{"compound": "atomic N adsorbed on Ru(0001), with a quarter layer of O in hcp hollows (2×2)", "system": "surface coverage 0.99 /nm²", "method": "r2SCAN+rVV10", "shortest bond from adsorbate N to surface Ru [Å]": 1.87}